First-principles data

[HSE06] cubic Ru3ZrC (Pm-3m, No. 221): lowest optical phonon frequency at Γ (imaginary shown as negative) = 166.9 cm^-1
[PBEsol] trigonal CuAuCo (P3m1, No. 156), ε_biax = +2% in the (11-20) plane: lowest optical phonon frequency at Γ (imaginary shown as negative) = 69.54 cm^-1